DFT results

We ran rev-vdW-DF2 on N(ads) on Ru(0001) (remark: this method missed its lab check) and found that its energy of formation from NH3(g) and H2(g) is -0.37 eV.